DFT results

We ran r²SCAN on tetragonal ordered Sn0.5Ge0.5O2 (I-4m2, tetragonal) and found that its electron band mass is 0.25 m₀.